Simulation summary

compound, symmetry, method, result
Ba2HfTe2S2, I4/mmm, r2SCAN and r2SCAN+rVV10, high-frequency relative permittivity 7.78; ionic dielectric constant ε_ion 17.7; refractive index 2.79; optical birefringence 0.035; reflectance in the transparent region below the gap 0.223; electronic polarizability volume 35.9 Å³ per formula unit
BaLaON, Pca21, r2SCAN, max. thickness-shear k² 51.3 %; largest effective transverse piezoelectric coefficient of a clamped film 2.86 C m⁻²; max. energy harvesting FoM 28.0 GPa